Calculated properties

| crystal | space group | method | net magnetic moment μ [Bohr magnetons per atom] |
|---|---|---|---|
| Mg₄Re₂₅ | #217 | r²SCAN | 0.00 |